ordered In₀.₅Al₀.₅Sb in P3m1, (112̄0) surface plane, 4.5 Å film / DFT (PBEsol) (remark: doubtful: it includes the strain energy of another functional's geometry) / surface energy: 0.42 J/m2
L10 CuNi, (110) surface plane, 10.6 Å film / EAM (force field) / surface energy: 2.67 J/m2
CuPt-ordered In₀.₅Ga₀.₅Sb, (112̄0) surface plane, 9.1 Å film / PBE+D3(BJ) (remark: doubtful: it includes the strain energy of another functional's geometry) / surface energy: 0.55 J/m2
FeCo2Pt3 in P4/mmm, (110) surface, 5.6 Å film / MACE-MPA-0 (machine-learned potential) / surface energy: 2.06 J/m2
AsCdCs₄P in R3m, (112̄0) surface plane, 15.5 Å film / DFT (r2SCAN) / surface energy: 0.23 J/m2
TiMoN2 in P-3m1, (10-10) surface, 7.4 Å film / DFT (PBEsol) / surface energy: 2.30 J/m2
ScInN2 in R-3m, (11-20) surface, 14.8 Å film / r²SCAN+D3(BJ) / surface energy: 2.61 J/m2
Ge₂Mo₃Si₄ in C2/m, (001) surface plane, 18.6 Å film / DFT (PBE) / surface energy: 1.74 J/m2
TaNb2P3 in Cc, (010) surface, 21.1 Å film / DFT (PBEsol) / surface energy: 2.62 J/m2
delta-AuSn in P6₃/mmc, (101̄0) surface plane, 7.6 Å film / MACE-MPA-0 (machine-learned potential) / surface energy: 0.48 J/m2
α-PbO2-type tin dioxide, (100) surface plane, 9.5 Å film / MACE-MPA-0 (machine-learned potential) / surface energy: 1.58 J/m2
hafnium germanate in Cmmm, (100) surface plane, 6.6 Å film / PW91 (remark: doubtful: it includes the strain energy of another functional's geometry) / surface energy: 0.62 J/m2
AlGaIn₂P₄ in Cm, (010) surface plane, 6.1 Å film / DFT (r2SCAN) / surface energy: 0.87 J/m2
B2 AlNi, (110) surface plane, 4.1 Å film / DFT (PBE) / surface energy: 1.63 J/m2
GaTa4Se8 in F-43m, (001) surface, 10.3 Å film / DFT (PBEsol) / surface energy: 0.42 J/m2
NiGa2Se4 in I-42m, (101) surface, 4.9 Å film / DFT (PBE) / surface energy: 0.36 J/m2
BaSb₂ in C2/m, (010) surface plane, 10.3 Å film / DFT (PBEsol) (remark: doubtful: it includes the strain energy of another functional's geometry) / surface energy: 0.43 J/m2
CrN₃Sr₃ in P6₃/m, (0001) surface plane, 10.5 Å film / PET-OMat-S (machine-learned potential) / surface energy: 0.46 J/m2
Cd₂HgSeTe₂ in P3m1, (112̄0) surface plane, 4.5 Å film / DFT-LDA (remark: doubtful: it includes the strain energy of another functional's geometry) / surface energy: 0.34 J/m2
bcc tantalum, (110) surface plane, 11.6 Å film / MS2 (remark: doubtful: it includes the strain energy of another functional's geometry) / surface energy: 2.68 J/m2; vs measured: Ta (bcc, Im-3m): mean surface energy = 2.8 J/m²
Pd2GeSi in Pmn21, (100) surface, 3.5 Å film / MACE-MPA-0 (machine-learned potential) / surface energy: 0.93 J/m2
ordered Ge₀.₅Si₀.₅O₂ in C222₁, (110) surface plane, 15.2 Å film / DFT-LDA / surface energy: 1.27 J/m2
CuAu-type NiPt, (101) surface plane, 13.0 Å film / MEAM (force field) / surface energy: 1.66 J/m2
AgAsCa in P6₃/mmc, (112̄0) surface plane, 8.8 Å film / DFT (PBEsol) / surface energy: 0.94 J/m2
Hg2SeTe in Pmc21, (110) surface, 7.8 Å film / r²SCAN+rVV10 (remark: doubtful: it includes the strain energy of another functional's geometry) / surface energy: 0.21 J/m2
Ti2CN in R-3m, (10-10) surface, 4.3 Å film / DFT (PBEsol) / surface energy: 3.64 J/m2
hcp aluminum in P6₃/mmc, (101̄0) surface plane, 12.3 Å film / revPBE+D3(BJ) / surface energy: 1.49 J/m2; vs measured: Al (Fm-3m): mean surface energy = 1.14 J/m² (at 23-32% of melting temperature, possibly oxidized surface, void annealing)
α-aluminum fluoride, (101̄0) surface plane, 4.3 Å film / DFT (PBE) (remark: doubtful: it includes the strain energy of another functional's geometry) / surface energy: 0.58 J/m2
ordered GaP₀.₄As₀.₆ in R3m, (112̄0) surface plane, 5.9 Å film / MACE-MPA-0 (machine-learned potential) / surface energy: 0.63 J/m2
Ba2PdO3 in Immm, (100) surface, 5.8 Å film / DFT (PBE) / surface energy: 1.14 J/m2
ZrN in P63/mmc, (10-10) surface, 11.1 Å film / DFT (PBE) / surface energy: 2.04 J/m2
B1 zirconium carbide, (001) surface plane, 9.4 Å film / PET-OMAD-S (machine-learned potential) / surface energy: 1.82 J/m2; vs measured: ZrC (Fm-3m): mean surface energy = 0.9 J/m²